Computed values

| Crystal | Space group | System | Theory | Remark | Result |
|---|---|---|---|---|---|
| gas-phase addition pathway from MoOF₄ + CH₃OH to Mo(CH₃O)(OH)F₄ | - | - | PW6B95-D3(BJ)//ωB97X-D3(BJ) | not checked against measurements | reaction enthalpy at 298 K -2.9 kJ/mol |
| breakup of free Sn(SiH₃)₄⁺ into the SiH₃⁺ fragment ion and its neutral partner Sn(SiH₃)₃ | - | - | ωB97M-V//ωB97X-D3(BJ) | not checked against measurements | dissociation energy at 0 K 2.35 eV |
| clean Cu(111) | - | surface Cu atom (bonded to 9 Cu, and to O of the adsorbate; 0.1 Å above the adsorbate-free surface's top heavy atom; one of 7 alike) beside the adsorbed product of the step RuO4 → RuO3* + O*, coverage 1.14 per nm² | r2SCAN on r2SCAN+rVV10 geometries | the product may have lower forms | Bader charge of Cu (ground state) 0.21 e; Bader charge of Cu (with the core hole, counting its charge) 0.71 e; range of the initial-state Cu 2p3/2 shifts over the like atoms (highest less lowest) 0.38 eV |
| ZnTe | - | Ni_{Zn} | r2SCAN+rVV10 | - | unpaired electrons (charge 0) 2; unpaired electrons (charge -1) 1; unpaired electrons (charge -2) 0.0; local moment on the Ni atom (charge 0, in its PAW sphere) 1.27 μB; local moment on the Ni atom (charge -1, in its PAW sphere) 0.83 μB |
| the gas-phase oxidative addition Rh(C2H4)(acac) + Si2H6 → Rh(C2H4)(SiH3)2(acac) | - | acac: acetylacetonate | r2SCAN-D4//ωB97X-D3(BJ) | the same calculation in ωB97M-V missed its lab check on transition metals' reaction enthalpies; the bond is only partly broken in the product | reaction enthalpy at 298 K -208.7 kJ/mol |
| gas-phase dissociation LaCl2(SMe) → LaCl(SMe) + Cl | - | - | ωB97M-V//ωB97X-D3(BJ) | not checked against measurements | bond dissociation energy at 0 K 5.46 eV |
| free-standing (100)-cut slab of CaF₂-type CeO₂ (Fm-3m) containing 6 cation planes | - | with 2 H2O taken up on each face per 29 Å² cell | HSE06 on r2SCAN+rVV10 geometries | not checked against measurements; sensitive to the arrangement of H | magnitude of the difference between its faces' vacuum levels 0.00 eV; change in ionisation energy from the bare film (from the bulk band edge, mean of both faces) -1.30 eV |
| (001) face of silicon (2×1 structure, rest of the surface covered with H) | - | band of the symmetric Si-H stretch of SiH3 bonded to Si (2 modes per cell) at the reacting site after the step Si2H6(g) → SiH3* + SiH3* (at the two atoms of one dimer (bare Si and bare Si)), 2.4 nm² cell | rev-vdW-DF2 | the product may have lower forms | harmonic wavenumber (intensity-weighted mean) 2126 cm-1 |
| hydroxylated monoclinic HfO₂(1̄11) slab carrying 2.3 bridging and 2.3 terminal OH groups per square nanometer | - | band of the Hf-Cl stretch of Cl bonded to Hf (mixed with the skeletal bend at Hf bonded to seven O; 2 modes per cell) at the reacting site after the step O-HfCl3* + H2O → O-HfCl2(OH)* + HCl (earlier: HfCl4 binds at O-H and loses Cl as HCl), 1.3 nm² cell | DFT-PBEsol | such values missed their lab check in r2SCAN+rVV10; the product may have lower forms; less sure, as it couples to atoms that were held | harmonic wavenumber (intensity-weighted mean) 352 cm-1 |
| tungstenite (WS₂) | P6₃/mmc | In_{W}, with the pure elements as reservoirs | rev-vdW-DF2 with HSE06 band edges | not checked against measurements | formation energy with Fermi level in mid gap 4.74 eV; most stable charge with Fermi level in mid gap -1 e |
| SrCd₂Ge₂ | I4/mmm | r2SCAN structure | r2SCAN+SOC | - | ballistic conductance per area (across the (001) plane) 0.425 ×10¹⁵ S/m²; ballistic conductance per area (across the (100) plane) 0.299 ×10¹⁵ S/m²; ballistic conductance per area (across the (110) plane) 0.309 ×10¹⁵ S/m²; ballistic conductance per area (across the (101) plane) 0.323 ×10¹⁵ S/m²; ballistic conductance per area (across the (111) plane) 0.320 ×10¹⁵ S/m² |
| LiHg3 | P63/mmc | r2SCAN structure | hybrid DFT (HSE06) | - | ballistic conductance per area (across the (0001) plane) 0.658 ×10¹⁵ S/m²; ballistic conductance per area (across the (10-10) plane) 0.542 ×10¹⁵ S/m²; ballistic conductance per area (across the (11-20) plane) 0.557 ×10¹⁵ S/m²; ballistic conductance per area (across the (10-11) plane) 0.635 ×10¹⁵ S/m² |
| alpha-quartz SiO2 | P3221 | Ga migration by the interstitial mechanism, path: the lowest for long-range travel along one line, charge +3 | DFT (r2SCAN) | a rival form or path lies close; not checked against measurements | migration barrier at a hydrostatic volume change of -1.5% 0.183 eV; migration barrier at a hydrostatic volume change of +1.5% 0.209 eV; migration barrier at -2% biaxial strain in the (001) plane 0.229 eV; migration barrier at +2% biaxial strain in the (001) plane 0.171 eV; migration barrier at -1% strain under uniaxial stress along [100] in the most favourable orientation 0.173 eV; migration barrier at +1% strain under uniaxial stress along [100] in the most favourable orientation 0.181 eV |
| gas-phase reaction SiH3N(C(CH3)(NCH3))(CH3) → SiHN(C(CH3)(NCH3))(CH3) + H2 | - | - | ωB97M(2)//PBE0-D3(BJ) | the same calculation in ωB97M-V missed its lab check on main-group barriers | activation enthalpy at 298 K (one step) 245.6 kJ/mol |
| (CH3)3SiN(CH3)2 adsorbed on bare Co(0001) | - | coverage 1.19 per nm², intact | r2SCAN+rVV10 | - | net Bader charge on the adsorbate -0.02 e; work function change on adsorption -1.54 eV; magnitude of the adsorbate's Hirshfeld spin moment 0.09 μB |
| non-crystalline In-Ga oxide of metal composition In:Ga = 3:1 | - | O atom (neighbours In at 2.13 Å (which has 6 O), In at 2.17 Å (6 O), In at 2.26 Å (6 O), In at 2.39 Å (5 O); 3.6 Å from the defect) at interstitial H (charge -1; as H on metal; nearest metals In at 1.9 Å, In at 2.0 Å, Ga at 3.0 Å, In at 3.1 Å and In at 3.4 Å) | HSE06 on r2SCAN geometries | such values missed their lab check; a learned potential made the glass; usually not the lowest form at this charge; includes a lasting rearrangement of the glass; the sign means little, as η is near 1 | quadrupole coupling C_Q of ¹⁷O -2.37 MHz; field-gradient asymmetry η 1 |